When a perovskite cell of 4 SrTiO$_3$ units with 1 of its strontium atoms replaced by barium ((110) film at +2% biaxial strain, space group Pm, pseudocubic axes a ≤ b) is calculated with DFT (LDA) (remark: not checked against measurements; for one orientation of the dopants; omits the quantum motion that keeps real SrTiO3 non-polar; includes local shifts around the defects), the mean Ti polar displacement ⟨u$_a$⟩ is 0.050 Å, the average polar displacement of Ti along b is 0.050 Å and the average c-axis polar displacement of titanium atoms is 0.118 Å.
We ran PBEsol ΔSCF on r²SCAN+rVV10 geometries on a surface O atom (bonded to 2 Si, and to Hf of the adsorbate; 1.5 Å below the adsorbate-free surface's top heavy atom; one of 2 alike) beside intact adsorbed HfBr4 on amorphous SiO2 with 4.1 Si-CH3 per nm² (coverage 0.69 per nm²) (remark: its lab check passed, but had no case like this; one small patch, and a learned potential made the glass) and found that its O 1s XPS binding energy referred to the vacuum level of the surface before adsorption and calibrated to a single measured peak is 537.76 eV and its O 1s core-level shift with respect to the substrate line is 0.45 eV.
When gaseous TiCl3 (name: titanium trichloride) is calculated with binary-encounter-Bethe (BEB) theory on Hartree-Fock orbitals with an ωB97M-V threshold (remark: not checked against measurements; Hartree-Fock's electronic state may differ from DFT's), the total electron-impact ionization cross section at the peak is 12.5 Å² and the incident electron energy at maximum ionization cross section is 70 eV.
When the gas-phase reaction In(NEt2) → In(NHEt) + C2H4 is calculated with ωB97M(2)//PBE0-D3(BJ) (remark: not checked against measurements), the heat of reaction at 298 K (ΔH, negative if exothermic) is 84.6 kJ mol⁻¹.
We ran DFT (r2SCAN) on a Zn atom (bonded to 4 O at 1.90 to 2.19 Å) in a-InGaZnO$_4$ (cooling rate 270 K/ps) (defect-free, quenched sample 5) (remark: such values missed their lab check; a learned potential made the glass) and found that its nuclear quadrupole coupling constant C_Q of ⁶⁷Zn is -31.6 MHz and its quadrupolar asymmetry is 0.72.
When the initial uptake of MoCl5 after the inhibitor benzaldehyde (100 Pa; a layer with a one-molecule gap in each cell wherever it stays) on bare Mo(110) vs. a-SiO$_2$ (4.1 OH/nm²) (precursor at 10 Pa) is calculated with transition-state theory on r²SCAN+rVV10 (no better than guessing on published processes) (remark: this method missed its lab check on sticking probabilities; first steps on ideal surfaces, not a film's selectivity; one patch of a glass that a learned potential made; the slab has a lower form; this approach missed its lab check on selectivity; uptake on Mo(110) may be too high; uptake on SiO2 may be too low), the decadic logarithm of the uptake rate ratio r(Mo(110))/r(SiO$_2$) at 250 °C is 1.0, the decadic logarithm of the uptake rate ratio r(Mo(110))/r(SiO$_2$) at 400 °C is 1.8 and the decadic logarithm of the uptake rate ratio r(Mo(110))/r(SiO$_2$) at 550 °C is 2.2.
We ran DD-r²SCAN on Na on Hf's site in monoclinic HfO2 [P21/c] (net spin 0 μB at charge -1 and 1 μB at charge -2) (remark: one charge is never the lowest (negative U); one vibration describes it poorly; such values missed their lab check) and found that its effective vibrational quantum ħΩ at charge -1 along the generalized coordinate Q between charge states -1 and -2 is 62 meV, its Huang–Rhys factor in charge state -2, starting from the geometry of charge state -1 is 91 and its effective vibrational quantum ħΩ at charge -2 along the generalized coordinate Q between charge states -1 and -2 is 52 meV.
When P1 Ti2 [P$\bar{6}$2m] (r2SCAN structure) is calculated with PBEsol + Boltzmann transport with a constant relaxation time (remark: the same calculation in r2SCAN missed its lab check on Hall coefficients for a constant mean free path), the ordinary low-field Hall coefficient R$_H$ for B ∥ a at 295 K (negative for electrons) is 0.557 ×10⁻¹⁰ m³/C, the low-field ordinary R$_H$ (295 K, H ∥ c) is -2.52 ×10⁻¹⁰ m³/C and the directionally averaged low-field Hall coefficient R$_0$ at T = 295 K is -0.468 ×10⁻¹⁰ m³/C.
When an O atom (bonded to 3 In at 2.08 to 2.16 Å) in amorphous In$_2$O$_3$ (defect-free, quenched sample 1) is calculated with LAK on r²SCAN geometries (remark: such values missed their lab check; a learned potential made the glass), the ¹⁷O QCC (C_Q) is 3.50 MHz.
We ran DFT (r2SCAN) on the Al-N pair (Al on Mo's site and interstitial N) in Mo [Im-3m] (108-site supercell) (remark: not checked against measurements; the interaction reaches far, so further shells and periodic images may matter; only an order of magnitude, with no vibrational entropy) and found that its log10 of the equilibrium association constant K = [XY]/([X][Y]) in dilute solution at 100 °C (pair and free-solute concentrations per host atom) is 10.1 and its log10 of the equilibrium association constant K = [XY]/([X][Y]) in dilute solution at 400 °C (pair and free-solute concentrations per host atom) is 5.7.
We ran PBEsol ΔSCF on HSE06 geometries on an O atom (bonded to 2 Al at 1.82 to 1.84 Å and 1 Zr at 2.12 Å; 0.6 Å into the amorphous ZrO2 from the interface) in a stack of a-ZrO$_2$-coated a-Al$_2$O$_3$ (remark: atoms' shifts narrowly missed their lab check; one small model of the interface) and found that its O 1s core-electron binding energy shift (ΔCEBE), with the a-ZrO$_2$ interior average set to zero is 0.26 eV, its O 1s binding energy shift without final-state screening, measured from the average line inside the amorphous ZrO$_2$ is -0.37 eV and its final-state screening component of the O 1s XPS shift from the mean line in the bulk-like region of the amorphous ZrO$_2$ is 0.63 eV.
We ran HISS on an O₂Si≡Si• centre near the SiO$_2$/Si(110) interface (1.4 Å into the amorphous SiO2 from interface 1, total charge 0, reaction: Si• + NH3 → Si-NH2 + H) (remark: one path at one site in one model; the released atom ends up bonded, not free; an end point may not be fully relaxed; more than one step, with one saddle converged; not checked against measurements) and found that its energy of the transition state with respect to the neutral dangling bond plus free NH$_3$ is 0.58 eV.
When an O atom (neighbours Zn at 1.97 Å (which has 4 O), Zn at 2.04 Å (4 O), In at 2.11 Å (5 O), Zn at 2.18 Å (4 O); H at 2.18 Å; 2.18 Å from the defect) at interstitial H (charge 0; as H on metal; nearest metals Zn at 1.6 Å, Zn at 1.8 Å, In at 2.7 Å, Zn at 2.9 Å and Zn at 2.9 Å) in amorphous oxide of In and Zn in the atomic ratio 1:5 is calculated with DFT (r2SCAN) (remark: a learned potential made the glass; the structure isn't a minimum in HSE06; this form is never the stable one in HSE06), the s contribution to the local spin moment in the PAW sphere is 0.006 electrons and the p-electron spin moment of the atom within its PAW sphere is 0.120 electrons.
We ran r²SCAN+rVV10 on the reaction MoO2Cl2 → MoO2Cl* + Cl* at a full inhibitor layer of butylphosphonic acid (bound by BuPO3H2 → PC4H10O3* + ½ H2; 5.6 per nm²), less one molecule per cell, on bare (100) face of TiN (1.78 nm² cell) and found that its q$_B$(reacting Ti, TS) from Bader charge analysis is 1.94 e, its q$_B$(reacting Mo, TS) from Bader charge analysis is 2.23 e and its q$_B$(reacting Cl, TS) from Bader charge analysis is -0.69 e.
When the gas-phase dissociative electron attachment e⁻ + Si(SiCl3)Cl2 → Si(SiCl3)Cl⁻ + Cl is calculated with r²SCAN-D4//ωB97X-D3(BJ) (remark: not checked against measurements), the thermodynamic threshold (T = 0 K) is 1.23 eV.
We ran harmonic transition-state theory on RPBE//rev-vdW-DF2 on the dissociation step *CCHCHCCHC → *CCHCHC + *CHC on O/Ru(0001) with 9.8 O atoms per nm² already on the surface (1.02 nm² cell) (remark: the layer rearranges into a higher form than its reference, and a lower one may exist; the barrier may be too low, as DFT didn't follow the whole path) and found that its log10 k$_{fwd}$ (s⁻¹) at 200 °C is -4.2, its log10 k$_{fwd}$ (s⁻¹) at 300 °C is -1.1, its log10 k$_{fwd}$ (s⁻¹) at 400 °C is 1.1 and its common logarithm of the rate constant of the back reaction in s⁻¹ per site, at 300 °C and unit coverages is 0.8.
When a free-standing (01-11) film of 6 cation layers cut from hexagonal (P-3m1) La2O3 (indexed on a 3.9 × 3.9 × 6.1 Å cell, bare) is calculated with one-shot HSE06 on r²SCAN+rVV10 orbitals and geometries (remark: this method missed its lab check; the k-mesh can miss a band edge), the depth of the bulk valence band maximum below the average of the two surface vacuum levels is 5.97 eV.
We ran r²SCAN+rVV10 on adsorbed SiH$_2$I$_2$ on bare Ir(111) (coverage 0.98 per nm², intact) (remark: at best metastable, as a reacted form is lower in r2SCAN+rVV10) and found that its sum of the net atomic Bader charges over the adsorbate is 0.36 e and its Φ(with adsorbate) − Φ(without adsorbate) is -1.46 eV.
We ran optB88-vdW//rev-vdW-DF2 on the reaction Si3H8* + Cl* → SiH3SiH2SiH2* + HCl* on Ru/Si-terminated CsCl-type RuSi(110) (remark: not checked against measurements; an adsorbate has partly split) and found that its ΔE of reaction with adsorbates at infinite separation is 0.88 eV.
We ran ωB97M-V/SMD//B3LYP-D4 on Zr-O bond breaking by HF$_2$⁻(aq) in ZrO$_2$ modeled as a Zr(OH)$_2$F-OZr(OH)$_3$ cluster (3 further explicit waters, etchant at 1 mol/L, a path on which the metal first binds the new group) (remark: this method missed its lab check; the metal has fewer neighbors than in many solids, so may react far more easily than its film; the metal may hold too few waters; ωB97M-V's barriers on metals are below measured ones; forms with a further bridge, which can be much lower, were left out) and found that its activation free energy at 25 °C (largest rise from the reactants or any earlier minimum) is 57.3 kJ mol⁻¹ and its base-10 logarithm of the per-bond Eyring rate in s⁻¹ at 25 °C and an etchant concentration of 1 mol L⁻¹ is 2.8.
When an In atom (bonded to 6 O; 2.73 Å from the defect) at interstitial H (charge -1; as a hydroxyl; nearest metals Zn at 2.3 Å, Zn at 2.4 Å, Zn at 2.5 Å, In at 2.5 Å and Zn at 2.7 Å) in amorphous 2:1:3 indium-gallium-zinc oxide is calculated with LAK on r²SCAN geometries (remark: such values missed their lab check, which had only other elements; a learned potential made the glass; it may ionize in a larger cell; metals trap two of the electrons, and in HSE06 such forms are almost never as stable as charge +1; includes a lasting rearrangement of the glass), the C_Q(¹¹⁵In) is -124 MHz.
We ran RPBE on r²SCAN+rVV10 geometries on single Fe atom on freestanding pristine monolayer HfSe$_2$ in the 1T phase (remark: the same calculation in r2SCAN+rVV10 missed its lab check) and found that its adsorption energy at the most stable site, relative to the isolated atom (positive = bound) is 2.99 eV and its transition-state energy relative to the isolated atom, for passage through the sheet is -0.97 eV.
We ran HISS on Cl on O's site in amorphous In-Ga oxide (In:Ga = 1:2) (at an O site originally bonded to Ga at 1.82 Å, In at 2.10 Å, In at 2.21 Å) (remark: a learned potential made the glass; not checked against measurements; one site in one model) and found that its reaction energy E$_r$ for occupying the vacant O site from ½Cl$_2$ (charge state going from 0 to +1, electron chemical potential at the CBM, negative if downhill) is -1.86 eV and its reaction energy E$_r$ for occupying the vacant O site from ½Cl$_2$ (charge state going from +2 to +1, electron chemical potential at the CBM, negative if downhill) is -3.18 eV.
When the ligand transfer F* + Si(CH3)4 → CH3* + SiF(CH3)3, which hands CH3 to a top Al atom (originally bonded to 6 F) on (01$\bar{1}$2) surface of α-AlF$_3$ at its hexacoordinate site (1.92 nm² cell) is calculated with r²SCAN+rVV10 (remark: not checked against measurements), the E$_{ads}$ of the reactant prior to reaction (more negative = stronger binding) is -0.93 eV, the ΔE$_{rxn}$ (separated reactants → adsorbed products, before desorption) is 0.16 eV and the net reaction energy including product desorption, relative to the separated reactants, for the lowest-energy surface form found is 0.47 eV.